Computed values

ωB97M-V//ωB97X-D3(BJ) predicts that cleavage of free CF3OCH3⁺ into CH3OCF2 and F with the charge retained on the F fragment (parent molecule: methyl trifluoromethyl ether) (remark: not checked against measurements) has a 0 K dissociation energy of 11.60 eV. DD-PBE0 on HSE06 geometries gives As on Si's site next to P on Si's site in alpha-quartz SiO2 (space group P3221) (charge -1, spin 1/2, about C1 symmetry, nucleus: O with 1 P at 1.45 Å, 2.76 Å from the atom with the most spin) (remark: this charge is never the stable one) a ¹⁷O hyperfine coupling (Axx + Ayy + Azz)/3 of -50.0 MHz, an anisotropic ¹⁷O hyperfine coupling constant b (A∥ = a + 2b) of -2.93 MHz, a quadrupolar coupling constant χ of oxygen-17 of -4.36 MHz and a spin density integrated over the atom's Voronoi cell of 0.044 electrons. rev-vdW-DF2 gives AlH2I adsorbed on Al/Co-terminated CoAl(110) (remark: this method missed its lab check on binding energies; some starts fell apart, so it may be short-lived) a ΔG of adsorption at 200 °C and a pressure of 10 Pa, harmonic adsorbate model of -2.39 eV, a ΔG of adsorption at 300 °C and a pressure of 10 Pa, harmonic adsorbate model of -2.14 eV and a ΔG of adsorption at 400 °C and a pressure of 10 Pa, harmonic adsorbate model of -1.89 eV. LC-ωPBE gives dangling bond on a silicon atom with two Si and one O nearest neighbors, in the vicinity of the interface of the Si(001)/SiO2/HfO2 stack (0.6 Å into the Si from interface 1, the upper (001) face of Si against SiO2, total charge 0, reaction: Si• + H2O → Si-OH + H) (remark: one path at one site in one model; the released atom ends up bonded, not free; an end point may not be fully relaxed; the path dips below its end; not checked against measurements) a reverse barrier of 0.84 eV. transition-state theory on ωB97M-V//r²SCAN+rVV10 gives the reaction NH2* + OctPO3H2 → C8H18O3P* + NH3 (OctPO3H2 = octylphosphonic acid) on amorphous Si3N4, surface groups: 4.3 NH2/nm² + 4.3 NH/nm² (at a gas pressure of 10 Pa, in a 2.33 nm² simulation cell) (remark: r2SCAN+rVV10 missed its lab check on sticking probabilities; its edge-sharing tetrahedra may be unusually reactive; one patch of a glass that a learned potential made; the slab has a lower form; with estimated vibrations) an Ea(from adsorbed state, 250 °C) in the Arrhenius rate law of 0.62 eV, a log10 of the rate constant from the adsorbed state in s⁻¹ at 250 °C of 7.9 and a log10 of the reactive sticking coefficient at 250 °C of 0.0. r²SCAN ΔSCF on r²SCAN+rVV10 geometries predicts that a C atom (in C12H14Hf; bonded to 3 C and Hf; C-C 1.41 to 1.49 Å, C-Hf 2.61 Å) of the adsorbed product of the step O-H* + O-Hf(MeCp)2(OMe)* → (O)2Hf(MeCp)2* + MeOH (earlier: Hf(MeCp)2Me(OMe) binds at O-H and loses Me as CH4) on hydroxylated monoclinic HfO2(-111), with 2.3 terminal OH and 2.3 bridging OH per nm² (coverage 0.76 per nm²) (remark: not checked against measurements; the product may have lower forms) has a core-level C 1s binding-energy shift (relative to C bonded to 3 C and Hf in gaseous Hf(MeCp)2Me(OMe)) of 0.14 eV, an initial-state part of the C 1s shift (relative to C bonded to 3 C and Hf in gaseous Hf(MeCp)2Me(OMe)) of 1.17 eV and a final-state (screening) part of the C 1s shift (relative to C bonded to 3 C and Hf in gaseous Hf(MeCp)2Me(OMe)) of -1.03 eV. optB88-vdW//rev-vdW-DF2 gives CoCl2* → CoCl* + Cl* on Co(0001) (remark: this method puts whole depositions too far uphill) a reaction energy for separately adsorbed reactants and products of 0.05 eV. transition-state theory on PBE0-D3(BJ) gives the gas-phase reaction TaBr5 + H2 → TaHBr4 + HBr (remark: not checked against measurements; the saddle lies below the separated products) a log10 of the effective first-order rate constant in s⁻¹ for 100 Pa of coreactant at 200 °C of -6.9, a log10 of the effective first-order rate constant in s⁻¹ for 100 Pa of coreactant at 300 °C of -5.0 and a log10 of the effective first-order rate constant in s⁻¹ for 100 Pa of coreactant at 400 °C of -3.7. optB88-vdW//r²SCAN+rVV10 gives the reaction O-H* + Hf(NMe2)4 → O-Hf(NMe2)3* + HNMe2 (Hf(NMe2)4 = tetrakis(dimethylamido)hafnium) on hydroxylated monoclinic ZrO2(-111), with 4.5 bridging OH per nm² (1.33 nm² cell) (remark: not checked against measurements) a reaction energy between isolated reactants and isolated products of -3.00 eV. DLPNO-CCSD(T)/CBS//B3LYP-D4 plus ωB97M-V/SMD solvation with no outer waters gives the reaction of [Cu(H2O)4]⁺ with C3H6NO2⁻ in water yielding dissolved [Cu(C3H6NO2)(H2O)] plus 3 H2O (ligand, in any protonation state: L-alaninate) (remark: the same calculation in ωB97M-V/SMD missed its lab check; the method's mean absolute error on like measurements is 9.5 log units) a log K for binding at 25 °C of 15.3. HSE06 on r²SCAN geometries gives an O atom (bonded to 3 In and 1 Zn; 3.98 Å from the defect) at an O vacancy holding two H (charge +2; as one H on metal and a hydroxyl; the missing O was bonded to 2 In and 1 Ga; nearest metals Ga at 1.7 Å, In at 2.0 Å, In at 2.4 Å, Ga at 3.3 Å and Zn at 3.8 Å) in low-density amorphous structure of InGaZnO4 at 4.75 grams per cubic centimetre (remark: such values missed their lab check; a learned potential made the glass; the sign means little, as η is near 1) a ¹⁷O quadrupole coupling constant (C_Q) of -0.85 MHz. rev-vdW-DF2 predicts that SiH2OC(CF3)(CHC(CF3)(O))* → hfac* + SiH2* on Ru(0001) (hfac: hexafluoroacetylacetonate) has an O–Si distance in the transition state, breaking bond of 2.64 Å, an imaginary frequency of the transition state (magnitude, rigid slab) of 93 1/cm, a net Bader charge of the adsorbate at the transition state of -0.92 e and a ZPE correction to Ea,fwd of -0.03 eV. r²SCAN+rVV10 gives wurtzite AlN with La on 25% of the cation sites (stress-free, one quasi-random Al36La12N48 cell, uniform polarization reversal through the layered hexagonal structure) a mean anion–cation relative displacement of 1.226 Å and an effective charge per anion over the polarization reversal path of -2.96 e. r²SCAN gives the polar Pca2₁ phase of HfO2 with 3.12 cat.% Mg and compensating vacancies on 1.56% of O sites (stress-free, single Hf31MgO63 special quasirandom structure, lowest-barrier path found without constraints for polarization reversal in 32 formula units) (remark: not checked against measurements) an energy barrier for polarization reversal of 58.8 meV per formula unit. PBE0-D3(BJ)/SMD//B3LYP-D4 predicts that the aqueous cleavage of the Al-O bond of Al(OH)2(H2O)-OSi(OH)3 (a cluster model of a silicate of Al) by HF (3 further explicit waters, etchant at 1 mol/L, a path on which the metal first binds the new group) (remark: this method missed its lab check; the metal has fewer neighbors than in many solids, so may react far more easily than its film; the metal may hold too few waters; ωB97M-V's barriers on metals are below measured ones; forms with a further bridge, which can be much lower, were left out) has a free energy of activation ΔG_act (25 °C, max. rise from reactants or any prior minimum) of 47.6 kJ/mol and a log10 of the reaction rate per bond in 1/s from the Eyring equation at 25 °C with 1 M etchant of 4.5. HISS + transition-state theory with r²SCAN prefactors predicts that interstitial H in amorphous In-Ga oxide (In:Ga = 1:5) (180-atom sample no. 8) (remark: a learned potential made the glass; the activation energy is too high, to judge by measurements) has a log10 of the defect diffusivity in cm²/s, charge +1, 100 °C of -17.6, a log10 of the defect diffusivity in cm²/s, charge +1, 200 °C of -13.9, a log10 of the defect diffusivity in cm²/s, charge +1, 300 °C of -11.6 and a log10 of the defect diffusivity in cm²/s, charge +1, 400 °C of -9.9. r²SCAN predicts that the Al(Si)–V(N) center in sinoite (Si2N2O) (defect charge of 0) (remark: such values missed their lab check) has a N 1s binding energy shift from the defect-free crystal in the initial-state approximation, for one atom 3.7 Å from the defect centre (lower value of 2 site types at this distance) of 0.15 eV and a N 1s BE(defective) − BE(pristine), initial state only, single atom, higher-valued of 2 kinds of site at 3.7 Å from the defect centre of 0.23 eV. HSE predicts that Mg(i) in AlAs (remark: a further charge may be stable; a lower state may be missing; the guest may have taken a host atom's site; this method missed its lab check) has a lowest value of q among the stable charge states of 0.00 e. r²SCAN predicts that an O atom (bonded to 1 Ga and 2 Zn at 1.85 to 1.91 Å) in amorphous Ga-Zn oxide (Ga:Zn = 1:5) (defect-free, quenched sample 2) (remark: such values missed their lab check; a learned potential made the glass) has a ¹⁷O quadrupole coupling constant (C_Q) of 5.15 MHz and an asymmetry parameter of the nuclear quadrupole interaction of 0.77. RPBE//rev-vdW-DF2 predicts that CH3* + O* → CH2* + OH* on Mo(110) has an Ea relative to separately adsorbed reactants of 1.44 eV. GGA-PBEsol predicts that polar orthorhombic (space group No. 29) ZrO2 co-substituted with La (3.12% of cation sites) and Ga (3.12% of cation sites) plus compensating O-site vacancies (1.56% of O sites) (fully relaxed Zr30LaGaO63 supercell, one special quasi-random structure) (remark: not checked against measurements) has an a-axis lattice parameter of 5.259 Å, a b-axis lattice constant of 5.044 Å and a unit-cell parameter c of 5.092 Å. DD-PBE0 on HSE06 geometries predicts that O(As) in GaAs (charge 0, spin 1/2, about C3v symmetry, nucleus: As with 4 Ga at 2.45 to 2.51 Å, 4.57 Å from the atom with the most spin, mean of 6 alike) (remark: this charge is never the stable one; the isotropic part lacks core polarization) has an A_iso(⁷⁵As) of 4.82 MHz and a ⁷⁵As anisotropic HFCC (A∥ − A_iso)/2 of 2.32 MHz. RPBE//rev-vdW-DF2 gives the TiCl3(a) → TiCl2(a) + Cl(a) step on the C49-TiSi2(021) slab terminated by Si (bulk cell with a < c < b) (remark: the surface itself rearranges) an activation energy (Ea) relative to the adsorbed reactant state of 0.09 eV. r²SCAN predicts that an O atom (bonded to 2 In, 1 Ga and 1 Zn; 3.50 Å from the defect) at interstitial H (charge -1; as a hydroxyl; nearest metals Ga at 2.4 Å, In at 2.6 Å, Zn at 2.7 Å, In at 2.7 Å and In at 2.9 Å) in amorphous multicomponent oxide with In, Ga and Zn cations in a mole ratio of 3:1:2 (remark: such values missed their lab check; a learned potential made the glass; metals trap two of the electrons, and in HSE06 such forms are almost never as stable as charge +1; includes a lasting rearrangement of the glass) has a ¹⁷O quadrupole coupling constant (C_Q) of -1.90 MHz and an asymmetry parameter of the nuclear quadrupole interaction of 0.81. binary-encounter-Bethe (BEB) theory on Hartree-Fock orbitals with an ωB97M-V threshold predicts that gaseous Si2H5(NiPr2) (name: (diisopropylamino)disilane) (remark: not checked against measurements) has a total cross section for ionization by electron impact at 50 eV of 24.6 Å², a total cross section for ionization by electron impact at 70 eV of 25.8 Å², a total cross section for ionization by electron impact at 100 eV of 24.9 Å², a total cross section for ionization by electron impact at 200 eV of 19.4 Å², a total cross section for ionization by electron impact at 500 eV of 11.2 Å² and a total cross section for ionization by electron impact at 1000 eV of 6.75 Å². transition-state theory on PBE0-D3(BJ) with Lindemann falloff predicts that the gas-phase reaction Zn(C2H5)(acac) → Zn(C2H5)(CH3) + CH3C(O)CHCO (acac: acetylacetonate) (remark: the same calculation in ωB97M-V missed its lab check on main-group rates; a bond opens before this saddle, over an unknown barrier) has a log10(k_max / s⁻¹) at 300 °C in 100 Pa N2, with k_max an upper bound on the rate constant of -8.5. r²SCAN+rVV10//PBE0-D3(BJ) predicts that the gas-phase reaction cyclo[C(CH2CH3)CH2CH2CHCHCH] → cyclo[C(CH2CH3)CH2CHCHCHCH] + H (remark: not checked against measurements) has a reaction enthalpy at 298 K of 285.7 kJ/mol. r²SCAN predicts that Cl migration by the interstitial mechanism in 4H-SiC (space group P63mc) (path: the lowest for long-range travel within one plane, charge +1) (remark: a rival form or path lies close; not checked against measurements) has a migration barrier at a hydrostatic volumetric strain of -1.5% of 2.026 eV, a migration barrier at a hydrostatic volumetric strain of +1.5% of 1.933 eV, an activation energy for migration under -2% biaxial strain in the (001) plane of 2.628 eV, an activation energy for migration under +2% biaxial strain in the (001) plane of 1.303 eV, a migration energy at -1% strain under uniaxial stress along [100], most favorable orientation of 2.011 eV and a migration energy at +1% strain under uniaxial stress along [100], most favorable orientation of 1.795 eV. HSE06 ΔSCF on r²SCAN geometries gives H(i) in tungstenite (WS2) (space group P63/mmc) (2H polytype, at the measured lattice, charge -1, atom: W with 6 S at 2.37 to 2.71 Å, 4.2 Å from the defect) (remark: such values missed their lab check, which had only other elements) a W 4f binding energy shift with respect to the pristine bulk of -1.17 eV. ωB97X-D3(BJ) gives the exit-channel complex of the gas-phase NbF5 + Al(CH3)3 → Nb(CH3)F4 + Al(CH3)2F ligand exchange (singlet spin state) an entropy change from the isolated reactants at 298 K and 1 bar of -172.0 J/(mol K), a F–Al bond length (additional bond between the reactants) of 1.84 Å, a Mayer bond order of the additional F–Al bond between the two reactants of 0.53 and a sum of Hirshfeld atomic charges Σq over the fragment from reactant 1 of -0.07 e. r²SCAN+rVV10 predicts that t-Hf0.5Zr0.5O2:Ba (P42/nmc) with 6.25% Ba on the cation sublattice and 3.12% charge-compensating V_O on the O sublattice (lattice-matched to the polar phase's (111) plane under -2% biaxial strain, own minimum-energy orientation, cation disorder from a single Hf15Zr15Ba2O62 SQS) (remark: the tetragonal cell is distorted, and is tetragonal only on average) has an ECN of O of 3.3 and a mean bond length at O sites of 2.137 Å. HSE06 on r²SCAN geometries gives an O atom (bonded to 1 In and 2 Ga at 1.87 to 2.08 Å) in amorphous multicomponent oxide with In, Ga and Zn cations in a mole ratio of 1:4:1 (pristine structure from quench run 2) (remark: such values missed their lab check; a learned potential made the glass) a ¹⁷O quadrupole coupling constant (C_Q) of 5.78 MHz.